Computed values

dissociation of gaseous Mo(CO)(NH3)⁻ into Mo(NH3)⁻ and CO / ωB97M-V//ωB97X-D3(BJ) (remark: not checked against measurements; spin-contaminated) / dissociation energy at 0 K 1.43 eV
gas-phase dissociation nPr⁺ (rearranged) → C3H6⁺ + H, parent molecule: propyl radical / ωB97M-V//ωB97X-D3(BJ) (remark: not checked against measurements) / dissociation energy at 0 K 3.74 eV